We ran r2SCAN+rVV10 on (0001)-oriented wurtzite Al0.67Sc0.33N between shorted (110)-oriented molybdenum electrodes (8 cation planes thick, ordered alloy with zigzag chains of the rarer cation, bcc Mo strained to fit the film, single domain, with Mg in place of all the outermost cations at its top interface, polarized toward the top interface, at the interface that the polarization points toward) (remark: not checked against measurements; an interface reacted; the film reconstructed here) and found that its d(outermost film cations–first electrode plane) is 2.64 angstrom, its out-of-plane buckling of the electrode's atomic layer adjacent to the film is 0.22 angstrom, its areal Bader charge density of the nearer half of the electrode is 0.63 e/nm², its Bader atomic charge averaged over the film's outermost N atoms is -2.09 e and its height of the film's outermost N atom relative to its last cation plane is 1.43 angstrom.